crystal	system	theory	remark	harmonic wavenumber [cm-1]
SiO2(101) (α-cristobalite, 4.9 single silanols/nm²)	band of the O-H stretch of OH bonded to C and Hf (one mode per cell) at the reacting site after the step O-HfCl3* + glycol → O-HfCl2(OCH2CH2OH)* + HCl (earlier: HfCl4 binds at O-H and loses Cl as HCl), computational cell 1.6 nm² in area	DFT-PBEsol	such values missed their lab check in r2SCAN+rVV10; another conformer than in r2SCAN+rVV10; the product may have lower forms	3658